{"formula": "ordered Al0.75Ga0.25O", "sg": "No. 5", "xc": "r2SCAN", "polycrystalline transverse sound velocity [km s⁻¹]": 4.148, "Debye temperature (elastic) [K]": 587.6}
{"formula": "AuAg7Hf", "sg": "No. 44", "xc": "MACE-MPA-0 (machine-learned potential)", "polycrystalline transverse sound velocity [km s⁻¹]": 1.526, "Debye temperature (elastic) [K]": 194.4}
{"formula": "ordered Ca2Zn0.25Cd0.75Si", "sg": "No. 221", "xc": "PET-OMat-S (machine-learned potential)", "polycrystalline transverse sound velocity [km s⁻¹]": 2.737, "Debye temperature (elastic) [K]": 308.0}
{"formula": "RuAgCsBrCl5", "sg": "No. 1", "xc": "PET-OMat-S (machine-learned potential)", "polycrystalline transverse sound velocity [km s⁻¹]": 0.985, "Debye temperature (elastic) [K]": 101.5}
{"formula": "InAl2B3P3Sb3", "sg": "No. 157", "xc": "HSE06", "polycrystalline transverse sound velocity [km s⁻¹]": 3.659, "Debye temperature (elastic) [K]": 443.9}
{"formula": "HgZn2STeSe", "sg": "Cm", "xc": "MACE-MPA-0 (machine-learned potential)", "polycrystalline transverse sound velocity [km s⁻¹]": 1.626, "Debye temperature (elastic) [K]": 182.1}
{"formula": "Ni3Pt5Fe2", "sg": "No. 123", "xc": "PBEsol", "polycrystalline transverse sound velocity [km s⁻¹]": 2.543, "Debye temperature (elastic) [K]": 359.4}
{"formula": "Cu4Ir3CoHf4Sc4", "sg": "No. 215", "xc": "PET-OMat-S (machine-learned potential)", "polycrystalline transverse sound velocity [km s⁻¹]": 2.103, "Debye temperature (elastic) [K]": 273.9}